DFT results

Within HSE06@PBE, Mg4Zn4Te5Se3 in Pm is found to have a computed energy gap of 1.96 eV.
Within r2SCAN+D3(BJ), a sheet of 4H-SnS2 in P63mc (3 layers) is found to have an EA of 5.25 eV. Experimentally, SnS2 (P-3m1) has an electron affinity of 4.24 eV.
Within PET-MAD-S 1.6 (machine-learned potential), the (110) facet of rutile-type SiO2 (slab thickness = 6.0 Å) is found to have a specific surface energy of 1.07 J/m². In the lab, SiO2 (phase not stated) shows a mean surface energy of 0.287 J/m².
Within GGA-PBEsol, a Ga-on-Al substitution (Ga_Al) in CsCl-type IrAl (1 out of 16) (remark: doubtful) is found to have a density of states within about 0.4 eV of the Fermi energy of 0.263 states/eV per atom.
The (110) facet of zinc-blende GaAs (slab thickness = 16.3 Å) was studied in r²SCAN (remark: doubtful: it includes the strain energy of another functional's geometry), where its specific surface energy equals 0.72 J/m². When it is measured, the surface energy is 0.87 J/m² ((110) face, fracture energy, fracture experiments).
The (0001) facet of D019 Mg3Cd (slab thickness = 10.1 Å) was studied in GGA-PBE, where its nearest-neighbor distance averaged over all atoms equals 3.144 Å, its z_max − z_min of the slab's atomic positions equals 7.880 Å and its minimum interatomic distance equals 3.137 Å.
Within optB88-vdW, SnSi11 in No. 8 is found to have a ΔEf of 0.07 eV/atom.
Within AM05, a neutral Si-site vacancy (V_Si) (next to 3 C) in CSi3 in No. 156 (supercell of 36 atoms, under silicon-rich conditions) (remark: doubtful: it includes the strain energy of another functional's geometry) is found to have a ΔEf of -0.52 eV.
Within r²SCAN, a (001)-cut slab of CaGe (approx. thickness 8 Å, La instead of the outermost Ca) is found to have a density of states within about 0.2 eV of the Fermi energy of 0.318 states/eV per atom.
Na2Se3 in No. 36 was studied in LDA, where its computed energy gap equals 0.40 eV.
MgCd3O4 in No. 215 was studied in PW91, where its computed energy gap equals 0.49 eV.
In4As2PSb in P-42m was studied in LDA, where its ΔEf equals -0.16 eV/atom.